First-principles data

- Sc2ZnO (R-3m): r2SCAN meta-GGA atomic volume 15.2 Å³ per atom
- NdPtSb (P63mc): r2SCAN meta-GGA incompressibility 96 GPa
- BaNi2Zn9 (I41/amd): r2SCAN+rVV10 incompressibility 87 GPa
- Ag16Hg8CrSi7O32 (P1): HSE06 hybrid DFT theoretical smallest direct gap 1.31 eV
- CaNi4B (P6/mmm), (11-23) slab, NM calculation: r2SCAN meta-GGA surface energy σ 2.01 J m⁻²
- Ag2CdGeS4 (Pna21): an optimally tuned hybrid with spin-orbit coupling theoretical bandgap 2.41 eV; vs measured: band gap 2.32 eV (orthorhombic, Pna2_1)
- ZnRuO4 (P2/c), Ni interstitial: r2SCAN meta-GGA ΔV on adding one Ni atom 10.3 Å³, total magnetic moment of the cell with one extra Ni atom relative to the pristine cell 1.94 Bohr magnetons
- Tl2HgSiTe4 (I-42m), neutral Te vacancy: r2SCAN meta-GGA net moment change per monovacancy (ΔM_vac) 0.00 Bohr magnetons
- Na3AsSe3 (P213), (100) surface: r2SCAN meta-GGA ionization energy 4.93 eV
- La3Pd2Cu3 (P-62m): r2SCAN meta-GGA D_calc 7.76 g/cc, formation energy with respect to competing phases 98 meV/atom, cohesive energy of the solid 4.37 eV atom⁻¹, DOS at the Fermi level 0.55 per eV per atom
- Mg2Sc3CrS8 (R-3m): r2SCAN meta-GGA ΔH_f -1.84 eV atom⁻¹
- Y3Sb2Se (Immm): r2SCAN+rVV10 ΔH_f -1.64 eV atom⁻¹